optB88-vdW//rev-vdW-DF2 predicts that SiH₄ surface species on an MoSi₂(112) slab (tetragonal, Si-terminated) (remark: the same calculation in rev-vdW-DF2 missed its lab check on binding energies) has a harmonic-oscillator adsorption free energy at 10 Pa, 200 °C of 0.64 eV, a harmonic-oscillator adsorption free energy at 10 Pa, 300 °C of 0.82 eV and a harmonic-oscillator adsorption free energy at 10 Pa, 400 °C of 0.99 eV.
rev-vdW-DF2 gives CH₃CCH on Si-terminated NiSi₂(111) (remark: this method missed its lab check on binding energies) a harmonic-oscillator adsorption free energy at 10 Pa, 200 °C of -0.45 eV, a harmonic-oscillator adsorption free energy at 10 Pa, 300 °C of -0.18 eV and a harmonic-oscillator adsorption free energy at 10 Pa, 400 °C of 0.09 eV.